DFT (r2SCAN) predicts that YbHO2 [P21/m] has a mean distance from Yb to its 7 nearest neighbours of 2.280 Å.